When C₂₀H₁₄O₂S₂ (C2/c) is calculated with r2SCAN+SOC, the valence spin splitting is 0.00 meV, the valence spin splitting coefficient α is 0.00 eV Å, the conduction spin splitting is 0.00 meV and the conduction spin splitting coefficient α is 0.00 eV Å.
When C₄H₁₃GaN₂ (P-1) is calculated with r2SCAN+SOC, the valence spin splitting is 0.00 meV, the valence spin splitting coefficient α is 0.00 eV Å, the conduction spin splitting is 0.00 meV and the conduction spin splitting coefficient α is 0.00 eV Å.
We ran r2SCAN+SOC on MoS₂ (P6₃/mmc) and found that its valence spin splitting is 0.00 meV, its valence spin splitting coefficient α is 0.00 eV Å, its conduction spin splitting is 0.00 meV and its conduction spin splitting coefficient α is 0.00 eV Å.
We ran r2SCAN+SOC on BaAg₂SiTe₂Se₂ (C2) and found that its valence spin splitting is 4 meV, its valence spin splitting coefficient α is 0.12 eV Å, its conduction spin splitting is 3 meV and its conduction spin splitting coefficient α is 0.14 eV Å.